{"compound": "a-In–Ga–Zn–O with cation ratio In:Ga:Zn = 2:1:3", "system": "In atom (neighbours O at 2.12, 2.12, 2.15, 2.15, 2.20 and 2.30 Å; nearest metal Zn at 3.02 Å; 2.78 Å from the defect) at interstitial H (charge +1; as a hydroxyl; nearest metals In at 2.5 Å, Zn at 2.6 Å, In at 2.6 Å, Zn at 2.7 Å and Zn at 2.8 Å)", "method": "r²SCAN ΔSCF", "remark": "not checked against measurements; a learned potential made the glass; without the cell's charged background, about 0.2 eV higher per unit of positive charge", "XPS chemical shift ΔEb of the In 3d level relative to its mean in the defect-free film [eV]": 0.03}
{"compound": "Si-terminated bare CoSi2(111) surface (outermost trilayer Si-Co-Si)", "system": "Co atom (bonded to 4 C and Co) of intact adsorbed Co2(CO)8, surface coverage 0.91 nm⁻²", "method": "RPBE ΔSCF on r²SCAN+rVV10 geometries", "remark": "its lab check passed, but had no case like this; its calibration, in a metal, may not carry over; at best metastable, as a reacted form is lower; a charge-transfer final state, so the main line may lie higher; less sure for a transition metal in a compound", "Co 2p3/2 BE (vs. EF, one-point calibration to experiment) [eV]": 780.41}
{"compound": "SnSSe (S-Sn-Se from the top) on SnS2 in the AbC BcA stacking", "system": "sites labeled bottom to top, uppercase for anions and lowercase for cations, strained to the same lattice parameter", "method": "optB86b-vdW", "remark": "not checked against measurements", "potential step ΔV (upper minus lower vacuum) [mV]": -286.1, "interlayer shear phonon frequency with the layers treated as rigid [1/cm]": 14.9, "layer-breathing mode (LBM) frequency for rigid layers [1/cm]": 29.9}
{"compound": "the reaction TiI4* → TiI3* + I* on Si-terminated C54-TiSi2(111) precovered with 8.8 CH3 per nm²", "system": "1.36 nm² cell", "method": "rev-vdW-DF2", "remark": "the surface itself rearranges; the layer rearranges into a higher form than its reference, and a lower one may exist; may include a further rebuilding of the surface", "length of the breaking Ti-I bond in the transition state [Å]": 3.69, "imaginary frequency of the transition state (magnitude, rigid slab) [1/cm]": 9, "net Bader charge on the adsorbate in the activated complex [e]": -0.36, "ZPE difference between transition state and initial state [eV]": -0.01}
{"compound": "interstitial O near the HfO2/Ge(001) interface", "system": "5.9 Å into the amorphous HfO2 from interface 1, the upper (001) face of Ge against HfO2, bonded to 3 Hf + 1 O at charge 0, bonded to 3 Hf at charge -2", "method": "HISS", "remark": "one site in one model; includes a wider rearrangement of the stack; the defect moves or rebonds away from this site; its depth differs with its charge; the same calculation in HSE06 missed its lab check", "Hubbard U of the defect level, U_eff, with q = -1 as the middle charge state [eV]": -1.89}
{"compound": "InP", "space_group": "F-43m", "system": "interstitial Cu at the In core of the Lomer edge dislocation, Burgers vector 1/2⟨110⟩, line along ⟨110⟩, glide plane (001), core structure: 5/7 ring, one defect per 16.7 Å of line", "method": "dielectric-dependent r²SCAN hybrid on r²SCAN geometries", "remark": "the same calculation in r2SCAN missed its lab check in Si; includes the potential of a charged line, which depends on the cell; the crystal between the cell's cores is strongly sheared", "Eb to the dislocation (q = +1, Eb > 0 attractive) [eV]": 0.63}
{"compound": "bilayer of GaSe-type GaInS2 (S-Ga-In-S from the bottom) on SnSe2 in AbC BaaB stacking", "system": "sites labeled bottom to top, uppercase for anions and lowercase for cations, strained to the same lattice parameter", "method": "rev-vdW-DF2", "remark": "not checked against measurements", "potential step ΔV (upper minus lower vacuum) [mV]": -302.5, "interlayer shear phonon frequency with the layers treated as rigid [1/cm]": 15.0, "layer-breathing mode (LBM) frequency for rigid layers [1/cm]": 26.1}
{"compound": "regular bond between Si and O near the interface of monoclinic HfO2(001) on non-crystalline SiO2", "system": "0.6 Å into the amorphous SiO2 from interface 1, total charge 0, reaction: Si-O + HF → Si-F + H-O", "method": "r²SCAN+rVV10", "remark": "one path at one site in one model; the bonds that change differ from those named; an end point may not be fully relaxed; the path dips below its end; not checked against measurements", "final-state energy on the reaction path, measured from the unreacted neutral site and isolated HF [eV]": 0.01}
{"compound": "the aqueous cleavage of the Si-Ge bond of SiH2(GeH3)-GeH3 (a cluster model of SiGe) by HF2⁻", "system": "no further explicit waters, etchant at 1 mol/L, associative path", "method": "ωB97M-V/SMD//B3LYP-D4", "remark": "this method missed its lab check; with so few waters the separated reactants lie too high, so the etchant seems too reactive", "electronic energy of the product complex relative to the isolated reactants [kJ mol⁻¹]": -105.6}
{"compound": "Ge(100)(2×1) with two H atoms per dimer (one on each Ge)", "system": "etch step (*Ge)Ge(OH)3 + H2O(g) + NH3(g) → *GeH + Ge(OH)4(g) + NH3(g) (H2O breaking the last Ge-Ge back bond, with NH3 as the proton's relay; once the site has reacted with 2 H2O), simulation cell of 1.28 nm²", "method": "r²SCAN+rVV10", "remark": "this method missed its lab check on barriers; may include the relief of strain in an etched pit", "reverse activation energy relative to the adsorbed products [eV]": 0.28}
{"compound": "hydroxylated monoclinic ZrO2(001), with 7.5 bridging OH per nm²", "system": "reaction O-H* + InMe3 → O-InMe2* + CH4 (first ligand exchange), 1.07 nm² cell", "method": "rev-vdW-DF2//r²SCAN+rVV10", "remark": "r2SCAN+rVV10 missed its lab check on barriers", "forward barrier from the adsorbed state [eV]": 0.43, "transition-state energy relative to the separated reactants [eV]": -0.49, "reverse activation energy relative to the adsorbed products [eV]": 1.63, "overall barrier Eb (biggest climb from any state to a downstream state, up to and including desorption) [eV]": 0.43}
{"compound": "orthorhombic (Pca2_1) ZrO2(001) ferroelectric capacitor with Mo(110) electrodes at zero bias", "system": "8 cation planes thick, bcc Mo strained to fit the film, abrupt single-domain model, polarization counted from cubic fluorite, with 1/2 N added for each outermost cation at its top interface, polarized toward the top interface", "method": "RPBE on r²SCAN+rVV10 geometries", "remark": "not checked against measurements; includes any change in the interface's reconstruction", "uncorrected E_form relative to the stoichiometric interface, with the nitrogen chemical potential set by N2 at 0 K [eV per N added]": -1.22}
{"compound": "amorphous In-Ga-Zn oxide (In:Ga:Zn = 1:4:1)", "system": "O atom (bonded to 1 In, 1 Ga and 1 Zn; to 1 In, 2 Ga and 1 Zn without the defect; 3.81 Å from the defect) at interstitial H (charge -1; as a hydroxyl; nearest metals Ga at 2.5 Å, Ga at 2.6 Å, In at 2.8 Å, Ga at 2.8 Å and Ga at 3.6 Å)", "method": "DFT (r2SCAN)", "remark": "not checked against measurements; a learned potential made the glass; metals trap two of the electrons, and in HSE06 such forms are almost never as stable as charge +1; without the cell's charged background, about 0.2 eV higher per unit of positive charge; with the core hole its sign may differ", "initial-state oxygen 1s core-electron binding energy minus its mean value in the film without defects [eV]": -0.41, "initial-state O 1s core-level shift (CLS) from the same atom's binding energy in the pristine structure [eV]": -0.37}
{"compound": "gaseous GeCl4", "system": "name: germanium tetrachloride", "method": "binary-encounter-Bethe (BEB) theory on G0W0 levels//ωB97X-D3(BJ)", "remark": "not checked against measurements", "15 eV total electron ionisation (EI) cross-section [Å²]": 1.63, "20 eV total electron ionisation (EI) cross-section [Å²]": 5.67, "30 eV total electron ionisation (EI) cross-section [Å²]": 11.0, "50 eV total electron ionisation (EI) cross-section [Å²]": 15.2, "70 eV total electron ionisation (EI) cross-section [Å²]": 15.9, "100 eV total electron ionisation (EI) cross-section [Å²]": 15.2}
{"compound": "a-In–Ga–Zn–O with cation ratio In:Ga:Zn = 2:1:2", "system": "O atom (bonded to 3 In and 1 Zn; 3.44 Å from the defect) at interstitial H (charge -1; as a hydroxyl; nearest metals Zn at 2.5 Å, In at 2.7 Å, In at 2.8 Å, In at 3.0 Å and Zn at 3.1 Å)", "method": "LAK on r²SCAN geometries", "remark": "such values missed their lab check; a learned potential made the glass; metals trap two of the electrons, and in HSE06 such forms are almost never as stable as charge +1; includes a lasting rearrangement of the glass", "C_Q(¹⁷O) [MHz]": -2.16}
{"compound": "clean Pt(111)", "system": "C atom (bonded to 3 H and C; C-C 1.49 Å) of intact adsorbed acetylacetone (enol), surface coverage 0.94 nm⁻²", "method": "r²SCAN ΔSCF on r²SCAN+rVV10 geometries", "remark": "its lab check passed, but had no case like this", "C 1s BE (vs. EF, one-point calibration to experiment) [eV]": 284.52}
{"compound": "a-InGaO (In:Ga = 3:1)", "system": "O atom (neighbours Ga at 1.86 Å (which has 3 O), In at 2.06 Å (5 O), In at 2.21 Å (5 O); 2.45 Å from the defect) at an O vacancy holding one H (charge -1; as H on metal; the missing O was bonded to 2 In and 2 Ga; nearest metals Ga at 1.8 Å, In at 2.3 Å, In at 2.6 Å, Ga at 3.4 Å and Ga at 3.5 Å)", "method": "r²SCAN ΔSCF", "remark": "not checked against measurements; a learned potential made the glass; the structure isn't a minimum in HSE06; it may ionize in a larger cell; metals trap two of the electrons, and in HSE06 such forms are almost never as stable as charge +1; includes a lasting rearrangement of the glass; without the cell's charged background, about 0.2 eV higher per unit of positive charge", "XPS chemical shift ΔEb of the O 1s level relative to its mean in the defect-free film [eV]": -0.18}
{"compound": "alpha-Al2O3", "space_group": "R-3c", "system": "Te on O's site, net spin 1 μB at charge +1 and 0 μB at charge 0", "method": "r²SCAN + one-dimensional multiphonon theory with HSE06 coupling", "remark": "such values missed their lab check badly, and real capture can be far faster", "σp (direct multiphonon, 300 K, q = 0) [cm²]": 2.8e-22}
{"compound": "(0001) face of beta-Si3N4 bearing 6.0 fluorine atoms and 6.0 NH per square nanometer", "system": "reaction Si* + F* + H(Me2amd)(g) → Si(Me2amd)* + HF(g) (Me2amd = N,N'-dimethylacetamidinate) at a top Si atom (originally bonded to 3 N and 1 F), surface area of 1.50 nm² per cell", "method": "RPBE//r²SCAN+rVV10", "remark": "not checked against measurements", "reaction energy of the ligand's uptake [eV]": 1.86}
{"compound": "gas-phase ligand exchange NbH3Cp2 + AlCl3 → NbH3CpCl + AlCpCl2", "method": "ωB97X-D3(BJ)", "ΔSr(T = 298 K, P = 1 bar) [J/(mol K)]": 48.3, "change in zero-point energy on reaction [kJ mol⁻¹]": -4.4}
{"compound": "hexagonal La2O3", "system": "O–Zr defect pair (O(i)–Zr(La)), charge +2, spin 1/2, about C1 symmetry, nucleus: La with 7 O at 2.34 to 2.74 Å, 4.76 Å from the atom with the most spin", "method": "PBEsol on HSE06 geometries", "remark": "the isotropic part lacks core polarization", "isotropic HFCC for lanthanum-139 [MHz]": 8.84, "b(¹³⁹La) (A∥ = a_iso + 2b) [MHz]": 5.47}
{"compound": "amorphous Ga-Zn oxide (Ga:Zn = 1:1)", "system": "Zn atom (with a share of the trapped electrons; neighbours O at 2.05, 2.14 and 2.26 Å; nearest metal Zn at 2.42 Å; 4.21 Å from the defect) at an O vacancy holding one H (charge -1; as H on metal; the missing O was bonded to 1 Ga and 2 Zn; nearest metals Ga at 1.7 Å, Zn at 2.0 Å, Zn at 2.3 Å, Zn at 2.8 Å and Ga at 3.6 Å)", "method": "DFT (r2SCAN)", "remark": "such values missed their lab check; a learned potential made the glass; it may ionize in a larger cell; metals trap two of the electrons", "nuclear quadrupole coupling constant C_Q of ⁶⁷Zn [MHz]": 26.2, "electric-field-gradient (EFG) asymmetry η": 0.70}
{"compound": "a-In–Ga–Zn–O with cation ratio In:Ga:Zn = 5:1:6", "system": "O atom (bonded to 3 In and 1 Zn; 3.37 Å from the defect) at interstitial H (charge -1; as a hydroxyl; nearest metals Zn at 2.3 Å, Zn at 2.6 Å, In at 2.7 Å, In at 2.9 Å and In at 2.9 Å)", "method": "LAK on r²SCAN geometries", "remark": "such values missed their lab check; a learned potential made the glass; it may ionize in a larger cell; metals trap two of the electrons, and in HSE06 such forms are almost never as stable as charge +1; includes a lasting rearrangement of the glass", "C_Q(¹⁷O) [MHz]": 3.00}
{"compound": "reduced-density amorphous InGaZnO4 (ρ = 4.75 g cm⁻³)", "system": "O atom (neighbours Zn at 2.00 Å (which has 4 O), Zn at 2.05 Å (4 O), In at 2.11 Å (6 O), In at 2.15 Å (5 O)), undefected host, quenched structure no. 6, broadening width 1 eV, energies corrected to reproduce the experimental peak in ZnO", "method": "r²SCAN with half a core hole", "remark": "not checked against measurements; a learned potential made the glass", "O K-edge σ_abs at peak 1 of 3 [Mb]": 1.13, "O K-edge absorption cross section at the 2nd of 3 peaks [Mb]": 0.91, "O K-edge XANES intensity at the top of peak 3 of 3 (as a cross section) [Mb]": 0.87}
{"compound": "OH-terminated α-cristobalite SiO2(101) with 4.9 single Si-OH groups per nm²", "system": "band of the O-H stretch of weakly hydrogen-bonded OH bonded to Hf and Si (one mode per cell) at the reacting site after the step Al-O-H* + HfCl4 → Al-O-HfCl3* + HCl (earlier: AlMe3 monomer binds at O-H and loses Me as CH4, then H2O replaces the grafted group's Me with OH, releasing CH4 (twice)), in-plane cell area of 1.6 nm²", "method": "rev-vdW-DF2", "remark": "the product may have lower forms", "d_avg of the bonds involved in the stretching mode [Å]": 0.996}
{"compound": "a single Hf adatom on Cu(110)", "method": "DFT (PBEsol)", "remark": "the same calculation in r2SCAN+rVV10 missed its lab check on barriers; the adatom is metastable, as it's lower once it enters or rearranges the surface; the adatom is partly embedded, or the surface buckles under it", "surface migration energy by the hopping mechanism, easiest direction [eV]": 0.190, "hopping diffusion barrier along the second easiest direction [eV]": 2.174, "exchange diffusion barrier with a surface atom [eV]": 0.036}
{"compound": "a free-standing (010) film of 6 cation layers cut from antipolar orthorhombic (Pbca) Hf0.5Zr0.5O2", "system": "indexed on a 10.0 × 5.2 × 5.1 Å cell, Hf and Zr in alternate planes, at +1.5% biaxial strain, bare", "method": "one-shot HSE06 on r²SCAN+rVV10 orbitals and geometries", "remark": "not checked against measurements; it may have no barrier to the lower form; only metastable", "γ_surf (mean of both faces, relative to the equally strained crystal) [J/m^2]": 1.50, "excess energy over the strain-free bulk monoclinic polymorph (P21/c) [meV per cation]": 481.7}
{"compound": "a single Mg adatom on Si(100)-(2×1), with one OH and one H on each dimer, and every OH on the same side of the row", "method": "transition-state theory on PBEsol", "remark": "the same calculation in r2SCAN+rVV10 missed its lab check on barriers; the adatom is only metastable, as it can react with the surface; the prefactor is assumed, and may be tenfold off", "hopping rate per path in the second easiest direction at 25 °C [s⁻¹]": 0.0046, "hopping rate per path in the second easiest direction at 100 °C [s⁻¹]": 6.4, "hopping rate per path in the second easiest direction at 250 °C [s⁻¹]": 26000, "hopping rate per path in the second easiest direction at 400 °C [s⁻¹]": 2.8e+06}
{"compound": "the gas-phase protolysis MoCp2Cl2 + N2H4 → Mo(NH2NH)Cp2Cl + HCl", "method": "transition-state theory with Eckart tunneling on ωB97M-V//ωB97X-D3(BJ)", "remark": "this method missed its lab check on rates", "log10 k_HPL at 100 °C (k in cm³/molecule/s)": -28.8, "log10 k_HPL at 200 °C (k in cm³/molecule/s)": -25.9, "log10 k_HPL at 300 °C (k in cm³/molecule/s)": -24.0, "log10 k_HPL at 400 °C (k in cm³/molecule/s)": -22.6}
{"compound": "Al vacancy near the pseudomorphic Al0.25Ga0.75N/GaN(0001) interface", "system": "6.1 Å inside Al0.25Ga0.75N, measured from interface 2 with the N-polar (000-1) face of GaN, bonded to 4 N", "method": "hybrid DFT (HSE06)", "remark": "one site in one model; a metastable level; the defect moves or rebonds away from this site; a broken-symmetry spin state; this method missed its lab check; includes rebonding", "vertical CTL from q = +2 to q = +1 with respect to the GaN VBM [eV]": 1.96, "reorganization energy in the final charge state, q = +2 → +1 [eV]": 1.02, "mass-weighted displacement ΔQ between charge states +2 and +1 [amu^½ Å]": 11.8}
{"compound": "zinc-blende GaP", "space_group": "F-43m", "system": "W atom occupying a Ga lattice site (W(Ga)), charge +1, spin 1, about Td symmetry, nucleus: P with 4 Ga at 2.35 to 2.37 Å, 4.54 Å from the atom with the most spin, mean of 12 alike", "method": "hybrid DFT (HSE06)", "remark": "the isotropic part lacks core polarization", "³¹P principal hyperfine coupling constant (smallest in magnitude) [MHz]": 0.70, "intermediate-magnitude principal value of the ³¹P hyperfine tensor [MHz]": 2.06, "largest-magnitude principal value of the ³¹P hyperfine tensor [MHz]": 2.12}
{"compound": "a parallel bilayer of MoSi2N4 sliding from AbBcBbA BcCaCcB to AbBcBbA CaAbAaC stacking", "system": "at +2% biaxial strain, sites lettered from the bottom, anions in capitals", "method": "rev-vdW-DF2", "remark": "not checked against measurements", "formation energy of a shear domain wall within the FK model [eV/nm]": 1.585, "tensile domain-wall energy per unit length in the FK model [eV/nm]": 2.594, "Frenkel–Kontorova width of a tensile-type domain wall [nm]": 11.08}